DFT results

Ta₄AlC₃(101̄1) surface (No. 194) (TaAl termination above C) was studied in r²SCAN, where its electron work function equals 4.48 eV.
Ca₆NbO₈(100) surface (No. 225) (Ca₂NbO₄ termination above O) was studied in r²SCAN, where its electron work function equals 2.36 eV.
The (101) surface of Sr2FeO4 (I4/mmm) (ending in FeO over O) was studied in r²SCAN, where its electron work function equals 4.68 eV.
Within r²SCAN, the (010) surface of Ca7In3O2 (Cmmm) (ending in Ca over In) is found to have an electron work function of 2.80 eV.
CaMg₄Sn₂(110) surface (No. 136) (a half-occupied layer of Mg termination above Ca₂Sn₂) was studied in r²SCAN, where its electron work function equals 3.41 eV.
Heusler Pd₂MnGe(100) surface (No. 225) (2 Pd termination above MnGe) was studied in r²SCAN, where its electron work function equals 4.70 eV.
Within r²SCAN, Au₂Ga₂Sn(101̄0) surface (No. 194) (a half-occupied layer of Sn termination above AuGa) is found to have an electron work function of 4.35 eV.
Within r²SCAN, Hf₃Zn₃N(110) surface (No. 227) (Zn termination above Zn (out of ZnN), 2 Hf and Hf₂Zn₃N) is found to have an electron work function of 4.23 eV.
Within r²SCAN, LaTi₂Ir₂(101) surface (No. 139) (La termination above Ti) is found to have an electron work function of 2.55 eV.
Y₃MgZn₄(101̄1) surface (No. 166) (Y termination above Zn, Y, Zn and Y) was studied in r²SCAN, where its electron work function equals 3.08 eV.
Within r²SCAN, NdRh₃C(100) surface (No. 221) (Rh₂C termination above NdRh) is found to have an electron work function of 5.25 eV.
The (101) surface of YCu2Si2 (I4/mmm) (ending in half a plane of Y over Cu) was studied in r²SCAN, where its electron work function equals 3.15 eV.
inverse Heusler Mn₂RhGa(100) surface (No. 216) (MnRh termination above MnGa) was studied in r²SCAN, where its electron work function equals 4.15 eV.
Within r²SCAN, Ba₃Sc₂O₇(101) surface (No. 139) (Ba termination above O, Ba and O) is found to have an electron work function of 3.47 eV.
Within r²SCAN, YScPt₂Ga₄(001) surface (No. 38) (Sc termination above 2 Ga) is found to have an electron work function of 3.87 eV.
Within r²SCAN, the (100) surface of Pd3In (Pm-3m) (ending in 2 Pd over PdIn) is found to have an electron work function of 4.85 eV.
Within r²SCAN, the (114) surface of Sr3Au4Sn4 (Immm) (ending in Au over Au and Sn) is found to have an electron work function of 3.59 eV.
The (110) surface of Tb4Bi3 (I-43d) (ending in Tb over Bi) was studied in r2SCAN+rVV10, where its electron work function equals 3.34 eV.
Within r2SCAN+rVV10, Ta₅Te₂(001) surface (No. 139) (Te termination above Ta) is found to have an electron work function of 3.84 eV.
The (01-12) surface of Bi2Se (P-3m1) (ending in Se over Bi) was studied in r2SCAN+rVV10, where its electron work function equals 4.21 eV.
Within r²SCAN, LaAuZn₃(101) surface (No. 63) (Zn termination above LaAuZn) is found to have an electron work function of 3.71 eV.
Within r²SCAN, the (10-12) surface of DyAgPb (P63mc) (ending in Ag over Pb) is found to have an electron work function of 3.84 eV.
Within r²SCAN, TaFeCoGa(100) surface (No. 216) (FeCo termination above TaGa) is found to have an electron work function of 4.04 eV.
LaPt(001) surface (No. 63) (a half-occupied layer of LaPt termination above LaPt) was studied in r²SCAN, where its electron work function equals 2.78 eV.
Within r2SCAN+rVV10, the (110) surface of La3AlO (Pm-3m) (ending in 2 La over LaAlO) is found to have an electron work function of 2.80 eV.
La₂Au₅Al₈Si₂(010) surface (No. 65) (La termination above Si) was studied in r²SCAN, where its electron work function equals 2.12 eV.
four-layer hexagonal BaRuO₃(0001) surface (BaO₃ termination above Ru) was studied in r²SCAN, where its electron work function equals 3.58 eV.
Ba(O₂)₃(221̄) surface (No. 15) (O termination above a half-occupied layer of O, a half-occupied layer of O and BaO) was studied in r²SCAN, where its electron work function equals 4.66 eV.
Ta₉VO₂₅(120) surface (No. 82) (O termination above O, O and O) was studied in r²SCAN, where its electron work function equals 6.35 eV.
La₂MnIr₃(0001) surface (No. 166) (Mn termination above La) was studied in r²SCAN, where its electron work function equals 3.16 eV.
Within r²SCAN, Ca₄YIn₅(100) surface (No. 123) (5 In termination above Ca₄Y) is found to have an electron work function of 4.04 eV.
SrCa₂Zn₄(101) surface (No. 71) (a half-occupied layer of Sr termination above Ca) was studied in r²SCAN, where its electron work function equals 2.65 eV.